DFT results

Calculations on monoclinic Li₄Sr₃Ti₂N₆ in C2/m, No. 12 with DFT (r2SCAN) yield an E_form of -1.10 eV atom⁻¹.

Measurements on MgSeO4 (phase not stated) find a formation enthalpy of -968.51 kJ/mol (298 K). Calculations on orthorhombic MgSeO₄ (magnesium selenate) in Cmmm, No. 65 with DFT (r2SCAN) yield an E_form of -1.30 eV atom⁻¹.

With DFT (PBEsol), we obtain for SrGeH in Cmcm an E_form of -0.54 eV atom⁻¹.

With DFT (r2SCAN), we obtain for Ta2TcRu in Fm-3m an E_form of -0.48 eV atom⁻¹.